KPtO2 (space group Cmcm, No. 63) by HSE06 hybrid DFT → calculated least direct gap 1.68 eV
La8IrSn2 (space group C2/m, No. 12) by r2SCAN meta-GGA → volume 32.1 Å³ per atom
PuOF (space group P4/nmm, No. 129) by r2SCAN+U → field gradient Vzz (O) 0.93 ×10²¹ V/m², field gradient's asymmetry (O) 0.28, quadrupole coupling size (O) 0.578 MHz, highest NQR line (O) 0.171 MHz, field gradient Vzz (F) -0.50 ×10²¹ V/m², field gradient's asymmetry (F) 0.20
Rb3PbSn2Cl9 (space group P-3m1, No. 164) by r2SCAN+rVV10 → electron density of states mass 0.68 m_e, effective density of conduction states at 300 K 1.4e+19 per cm³, distance to the next conduction band 0.00 eV, hole mass 0.15 m_e, hole density of states mass 0.14 m_e, effective density of valence states at 300 K 1.3e+18 per cm³
CuHfSnS4 (space group Imma) by r2SCAN meta-GGA → electrons per atom (filled shells, Cu 3d) 9.7, band centre from the Fermi level (filled shells, Cu 3d) -2.19 eV, electrons per atom (filled shells, Hf 5d) 2.6, electrons per atom (filled shells, Sn 5s) 1.5, band centre from the Fermi level (filled shells, Sn 5s) -6.75 eV, electrons per atom (filled shells, Sn 5p) 1.8
Zr5Ga2Al (space group I4/mcm, No. 140) by r2SCAN meta-GGA → plasma frequency 2.44 eV, rms Fermi velocity 2.54 ×10⁵ m/s, resistivity times mean free path 23.8 ×10⁻¹⁶ Ω m², lowest plasma frequency 2.40 eV, highest plasma frequency 2.47 eV, resistivity times mean free path along best axis 23.1 ×10⁻¹⁶ Ω m²
Sc4ZrZn (space group P4/mmm, No. 123) by r2SCAN meta-GGA → bulk modulus 65 GPa
C5H3ClCuN2O2 (space group Pbcm, No. 57) by r2SCAN+rVV10 → hole density of states mass 4.7 m_e, effective density of valence states at 300 K 2.5e+20 per cm³, distance to the next valence band of its spin 0.32 eV
Cs4SnO4 (space group P21/c, No. 14) by r2SCAN+rVV10 → elastic constant (C11) 51.1 GPa, elastic constant (C12) 24.6 GPa, elastic constant (C13) 26.4 GPa, elastic constant (C22) 41.8 GPa, elastic constant (C23) 13.3 GPa, elastic constant (C33) 44.2 GPa
ordered CsI0.8Cl0.2 (space group Immm, No. 71) by r2SCAN+rVV10 → energy of formation -1.86 eV per atom
ZnIn2TeS3 (space group P2/m, No. 10) by HSE06 hybrid DFT → calculated band gap 1.65 eV
Zr5Mn7 (space group P-1, No. 2) by r2SCAN meta-GGA → mean Bader charge (Zr) 0.92 e, mean Bader charge (Mn) -0.66 e
SrMnSi2O6 (space group C2/c, No. 15) by r2SCAN+U shifted to the HSE06 gap → refractive index at 589 nm (at 33° from c) 1.70, refractive index at 589 nm (along b) 1.73, refractive index at 589 nm (at 47° from a) 1.74
Na3SbF6 (space group P21/c, No. 14) by r2SCAN meta-GGA → mean Bader basin volume (Na) 8.5 Å³, mean Bader basin volume (Sb) 15.4 Å³, mean Bader basin volume (F) 16.9 Å³
PtIrTe3 (space group R-3m) by HSE06 hybrid DFT → calculated band gap 0.00 eV
Cs3CuCd2Cl9 (space group P-3m1, No. 164) by HSE06 hybrid DFT → calculated least direct gap 1.31 eV